{"compound": "tetragonal Mg2Ni6BH", "space_group": "P4/mmm", "method": "DFT-r2SCAN", "crystallographic density D_x [g/cm3]": 6.58, "cohesive energy E_c [eV per atom]": 4.19, "total density of states (TDOS) at E_F [per eV per atom]": 0.103}
{"compound": "monoclinic Na3AsF6", "space_group": "C2/m", "method": "DFT-r2SCAN", "crystallographic density D_x [g/cm3]": 3.00, "ΔE vs. competing phases [meV/atom]": 31, "cohesive energy E_c [eV per atom]": 3.80}
{"compound": "tetragonal RbInSe2", "space_group": "I-42d", "method": "r²SCAN+rVV10", "crystallographic density D_x [g/cm3]": 4.51, "ΔE vs. competing phases [meV/atom]": 48, "cohesive energy E_c [eV per atom]": 3.29}
{"compound": "monoclinic Cs2NaTiF6", "space_group": "C2/m", "method": "r²SCAN+U", "crystallographic density D_x [g/cm3]": 4.27, "ΔE vs. competing phases [meV/atom]": -33}
{"compound": "rhombohedral ordered Hf0.5Zr0.5OS", "space_group": "R3m", "method": "r²SCAN+rVV10", "crystallographic density D_x [g/cm3]": 6.09, "ΔE vs. competing phases [meV/atom]": 67, "cohesive energy E_c [eV per atom]": 6.87}
{"compound": "tetragonal Hf3Os2Pt7", "space_group": "P4/mmm", "method": "DFT-r2SCAN", "crystallographic density D_x [g/cm3]": 19.88, "cohesive energy E_c [eV per atom]": 7.18, "total density of states (TDOS) at E_F [per eV per atom]": 0.43}
{"compound": "monoclinic Li3AlF6", "space_group": "P2_1/c", "method": "DFT-r2SCAN", "crystallographic density D_x [g/cm3]": 2.96, "ΔE vs. competing phases [meV/atom]": 19, "cohesive energy E_c [eV per atom]": 4.82}
{"compound": "tetragonal Lu2Cr3O12", "space_group": "I-4", "system": "non-spin-polarized", "method": "r²SCAN+U", "crystallographic density D_x [g/cm3]": 2.88}